According to r2SCAN meta-GGA, Mn2Sb3 (R-3c) has a density of states at the Fermi energy of 0.42 per eV per atom.
According to r2SCAN meta-GGA, La$_{2}$Rh$_{4}$PdAs$_{3}$ (P-4m2, #115) has a density of states at the Fermi energy of 0.47 per eV per atom.
At the r2SCAN meta-GGA level, Ca6Ag5Ga (Cmmm) shows a density of states at the Fermi energy of 0.65 per eV per atom.
According to r2SCAN meta-GGA, CaCu$_{4}$Au (F-43m, #216) has a density of states at the Fermi energy of 0.45 per eV per atom.
At the r2SCAN meta-GGA level, MnPd$_{5}$Sn$_{3}$ (P6$_{3}$/mcm, #193) shows a density of states at the Fermi energy of 0.28 per eV per atom.
At the r2SCAN meta-GGA level, SrNiZn (P-6m2) shows a density of states at the Fermi energy of 0.48 per eV per atom.
At the r2SCAN meta-GGA level, Y2Ni6B (R-3m) shows a density of states at the Fermi energy of 0.37 per eV per atom.
According to r2SCAN meta-GGA, CaYAu$_{2}$ (Amm2, #38) has a density of states at the Fermi energy of 0.51 per eV per atom.
At the r2SCAN+rVV10 level, CuSbSe2 (Pm) shows a density of states at the Fermi energy of 0.025 per eV per atom.
At the r2SCAN meta-GGA level, Sc$_{2}$TaC$_{3}$ (C2/m, #12) shows a density of states at the Fermi energy of 0.40 per eV per atom.
According to r2SCAN meta-GGA, ordered Sr$_{0.75}$Ca$_{0.25}$Zn (P4/mmm, #123) has a density of states at the Fermi energy of 0.67 per eV per atom.
At the r2SCAN meta-GGA level, La$_{4}$GaGe$_{2}$ (I-42d, #122) shows a density of states at the Fermi energy of 1.02 per eV per atom.
At the r2SCAN meta-GGA level, Ba$_{3}$RhZn$_{2}$ (Pnma, #62) shows a density of states at the Fermi energy of 0.77 per eV per atom.
At the r2SCAN meta-GGA level, Ag6AuIn (P-6m2) shows a density of states at the Fermi energy of 0.23 per eV per atom.
According to r2SCAN meta-GGA, Ag$_{14}$InBi (P4/mmm, #123) has a density of states at the Fermi energy of 0.30 per eV per atom.
At the r2SCAN meta-GGA level, Er$_{3}$NiSi$_{3}$ (C2/m, #12) shows a density of states at the Fermi energy of 0.54 per eV per atom.
At the r2SCAN meta-GGA level, Pt$_{12}$Ga$_{3}$Ge (P4/mmm, #123) shows a density of states at the Fermi energy of 0.53 per eV per atom.
At the r2SCAN+rVV10 level, Rb$_{2}$CuTe$_{2}$ (C2/m, #12) shows a density of states at the Fermi energy of 0.30 per eV per atom.
According to r2SCAN meta-GGA, La$_{3}$RhAg (P-1, #2) has a density of states at the Fermi energy of 0.94 per eV per atom.
According to r2SCAN meta-GGA, SrRh (Pnma, #62) has a density of states at the Fermi energy of 0.46 per eV per atom.
At the r2SCAN meta-GGA level, HfBi (Cmcm, #63) shows a density of states at the Fermi energy of 0.49 per eV per atom.
According to r2SCAN meta-GGA, MgRh$_{4}$Zn$_{2}$Sn (R-3m, #166) has a density of states at the Fermi energy of 0.30 per eV per atom.
At the r2SCAN meta-GGA level, La$_{5}$Cu$_{6}$O$_{4}$S$_{7}$ (Imma, #74) shows a density of states at the Fermi energy of 0.23 per eV per atom.
According to r2SCAN meta-GGA, PdPt3Al4 (R3) has a density of states at the Fermi energy of 0.17 per eV per atom.
At the r2SCAN meta-GGA level, YSc2MgPd4 (R-3m) shows a density of states at the Fermi energy of 0.59 per eV per atom.
At the r2SCAN meta-GGA level, NbNi$_{7}$Pt$_{4}$ (P-1, #2) shows a density of states at the Fermi energy of 0.86 per eV per atom.
According to r2SCAN meta-GGA, Eu$_{5}$Nb$_{4}$O$_{15}$ (P-3m1, #164) has a density of states at the Fermi energy of 0.42 per eV per atom.
At the r2SCAN meta-GGA level, CaCu$_{2}$Zn (P6$_{3}$/mmc, #194) shows a density of states at the Fermi energy of 0.41 per eV per atom.
At the r2SCAN meta-GGA level, Y$_{4}$Cu$_{2}$S (C2/m, #12) shows a density of states at the Fermi energy of 0.62 per eV per atom.
At the r2SCAN meta-GGA level, La$_{4}$N$_{3}$S (R-3m, #166) shows a density of states at the Fermi energy of 0.19 per eV per atom.
At the r2SCAN+rVV10 level, La6P2N (P21/c) shows a density of states at the Fermi energy of 0.72 per eV per atom.
According to r2SCAN+rVV10, RbCr5Te8 (C2/m) has a density of states at the Fermi energy of 0.23 per eV per atom.